Simulation summary

When an O atom (bonded to 2 In and 2 Zn; 3.72 Å from the defect) at interstitial H (charge -1; as H on metal; nearest metals In at 1.8 Å, Ga at 1.9 Å, Zn at 2.5 Å, Zn at 3.2 Å and In at 3.3 Å) in amorphous InGaZnO_x (In/Ga/Zn molar ratio 2/1/3) is calculated with r²SCAN (remark: not checked against measurements; a learned potential made the glass; usually not the lowest form at this charge; includes a lasting rearrangement of the glass; without the cell's charged background, about 0.2 eV higher per unit of positive charge; with the core hole its sign may differ), the initial-state O 1s binding-energy shift (relative to its element's mean in the defect-free film) is -0.20 eV and the initial-state O 1s binding-energy shift (relative to the same atom without the defect) is -0.02 eV.
When the (553) surface of TiN [Fm-3m] (unreconstructed, vicinal to Ti-ended (111), lowest-energy edge termination in PBEsol at midway chemical potentials, whose least coordinated atom is Ti with 3 neighbours, with 0.67 more N atoms per period than the crystal and its terraces would have) is calculated with RPBE on rescaled PBEsol geometries (remark: not checked against measurements), the surface energy (chemical potentials midway between the pure elements' limits) is 2.83 J/m2.
When tellurium-doped P6₃mc InN with 2.78% substitution on the nitrogen sublattice (8.9×10²⁰ dopant atoms/cm³) (neutral dopants in a periodic supercell, undoped r2SCAN lattice parameters, without SOC) is calculated with HSE06 on r²SCAN geometries (remark: not checked against measurements), the Fermi level above the conduction band edge (undoped host with as many electrons in jellium) is 1.596 eV.
When gas-phase ligand exchange between SnCl4 and BBr3 to form SnBrCl3 and BBr2Cl is calculated with transition-state theory with Eckart tunneling on PW6B95-D3(BJ)//ωB97X-D3(BJ) (remark: not checked against measurements; part of the path wasn't followed, so the barrier may be higher), the log10 of the rate constant in cm³ molecule⁻¹ s⁻¹ (100 °C, high-pressure limit) is -21.5, the log10 of the rate constant in cm³ molecule⁻¹ s⁻¹ (200 °C, high-pressure limit) is -20.1, the log10 of the rate constant in cm³ molecule⁻¹ s⁻¹ (300 °C, high-pressure limit) is -19.2 and the log10 of the rate constant in cm³ molecule⁻¹ s⁻¹ (400 °C, high-pressure limit) is -18.5.